Calculated properties

The point defect Ti_Sc (next to 1 Co, 4 Rh, 6 Sc and 3 Zn) in Sc4Rh2CoZn (R-3m) (1 out of 16) was studied in optB88-vdW (remark: doubtful: it includes the strain energy of another functional's geometry), where its substitution energy equals 0.48 eV.
Within MACE-MPA-0 (machine-learned potential), Pt substituting for Rh in CaRh4P3 (P4/mmm) (1 in 16) is found to have a substitution energy of 0.69 eV.
a CsReF6(11-20) slab (R-3) (8.0 Å thick film) was studied in r2SCAN meta-GGA, where its net magnetic moment equals 0.25 μB per atom.
Within DFT (PBEsol), the point defect Bi_Mg in Mg2AgInS4 (I-42m) (1 out of 10) is found to have a substitution energy of 3.98 eV.
a V3Si2(100) slab (P4/mbm) (12.6 Å thick film) was studied in PET-MAD-S 1.6 (machine-learned potential), where its surface energy equals 2.88 J/m².
Within r2SCAN meta-GGA, Ta3TiCu6Ga2 (Cm) is found to have a mean distance from Ti to its 12 nearest neighbours of 2.716 Å and a mean distance from Ta to its 12 nearest neighbours of 2.724 Å.
a TiMoAl2(010) slab (Imm2) (6.3 Å thick film) was studied in r2SCAN meta-GGA, where its surface energy equals 2.02 J/m².
Within HISS, the (001) surface of CaPtH4 (Immm) (10.2 Å film) is found to have an ionization potential of 7.24 eV.
Within HSE06 hybrid DFT, a neutral Ag-on-Pt antisite in Pt4Ag5 (I4/mmm) (27-atom cell, Ag-rich) (remark: doubtful: it includes the strain energy of another functional's geometry) is found to have a formation energy of -0.15 eV.
Rb2TeAt6 (I4/m) was studied in r2SCAN meta-GGA, where its formation energy equals -1.03 eV per atom.
Within WC, the (100) surface of In2Sn5 (Immm) (5.0 Å film) is found to have a work function of 3.99 eV.
The point defect Al_Ag^0 (site 3 of 4) in Ag8Al3 (C2/m) (aluminum-rich, 33 atoms/cell) was studied in r2SCAN+SOC (remark: doubtful: it includes the strain energy of another functional's geometry), where its formation energy equals -0.03 eV.
A K atom occupying a Rb lattice site in trigonal CrF6MgRb (P312, No. 149) (K doping level: 25%) was studied in DFT (PBEsol), where its net spin moment of the cell equals 12 μB and its largest spin moment on one atom equals 2.506 μB.
The point defect Ni_Zn in ZnSe (x_Ni = 6.25%) was studied in DFT-LDA, where its calculated widest gap near the Fermi level equals 0.460 eV and its calculated gap between filled and empty levels equals 0.000 eV. When ZnSe (F-43m) is measured, the band gap is 2.7 eV (p-type).
Within r2SCAN meta-GGA, the point defect Ni_Ir in Y2IrRh (Fm-3m) (1 out of 8) is found to have a substitution energy of 1.21 eV.
Within DFT-LDA, a VS(11-20) slab (P-6m2) (7.8 Å thick film) is found to have a work function of 4.21 eV.
Within HSE06 hybrid DFT, the point defect Ag_Al (6-fold site) in Ca2Al2O5 (Ima2) (x_Ag = 12.5%) is found to have a lattice constant a of 14.49 Å, a lattice constant b of 5.481 Å, a lattice constant c of 5.272 Å, a mean distance from the doped site to its 6 nearest neighbours of 2.171 Å and a change in volume per atom of 3.099 %.
Within HISS, a Ga2AlB2P5(010) slab (Cm) (3.5 Å thick film) is found to have a calculated band gap of 2.66 eV.
A (001) slab of RhPt2 (roughly 12 Å in thickness, outermost Pt sites occupied by Pd) was studied in r2SCAN meta-GGA, where its work function equals 5.08 eV.
Within PBEsol+D3(BJ), the (100) surface of RbNaSe (P4/nmm) (7.2 Å film) (remark: doubtful: it includes the strain energy of another functional's geometry) is found to have a surface energy of 0.55 J/m².
The point defect Ca_Sc in LiSc2RuO6 (P2_1/c) (1 out of 8) was studied in r2SCAN+D3(BJ) (remark: not the ground state), where its net spin moment of the cell equals 11 μB and its largest spin moment on one atom equals 1.644 μB.
an YPd2Si(10-10) slab (P6_3/mmc) (11.0 Å thick film) was studied in HISS (remark: doubtful), where its density of states within about 0.2 eV of the Fermi level equals 0.391 states/eV per atom.
Within DFT-LDA, the (10-10) surface of Pb3SnS4 (R-3m) (3.6 Å film) (remark: doubtful: it includes the strain energy of another functional's geometry) is found to have a surface energy of 0.57 J/m².
a La5Au(110) slab (P4/mmm) (10.5 Å thick film) was studied in SevenNet-0 (machine-learned potential), where its surface energy equals 0.45 J/m².
HfZr2Zn3 (P4/mmm) was studied in r2SCAN meta-GGA, where its lattice constant a equals 3.305 Å, its lattice constant c equals 9.943 Å, its density equals 8.517 g/cm³, its mean distance to the nearest neighbour equals 2.854 Å and its shortest distance between two atoms equals 2.835 Å.
A 2D slab of PtSe2Br2 (C2/m) (1 ML) was studied in HSE06+D3, where its calculated smallest direct gap equals 1.533 eV.
Rh6CrReAs8 (Cm) was studied in HSE06 hybrid DFT, where its calculated band gap equals 0.00 eV.
Within DFT (PBEsol), Cs4BeP2 (R-3m) is found to have a hole mass (harmonic mean over directions) of 1.061 m_e, a shear modulus (Hill average) of 7.33 GPa, a Young's modulus (Hill average) of 19.01 GPa, an elastic constant C11 of 27.11 GPa, an elastic constant C12 of 12.63 GPa and an elastic constant C13 of 6.28 GPa.
an Au5Ag4(100) slab (I4/mmm) (8.6 Å thick film) was studied in HSE06 hybrid DFT, where its calculated band gap equals 0.00 eV.
Within rMS-RPBEl, WTi3O8 (Immm) is found to have a density of states within about 0.4 eV of the Fermi level of 0.408 states/eV per atom, a spin polarisation near the Fermi level of 48.01 % and a largest spin moment on one atom of 0.808 μB.
spinel NiRh2S4 was studied in HSE06 hybrid DFT, where its calculated band gap equals 0.00 eV.
Within B3LYP, Hg8STe7 (Fmm2) is found to have a calculated widest gap near the Fermi level of 0.544 eV and a calculated gap between filled and empty levels of 0.544 eV.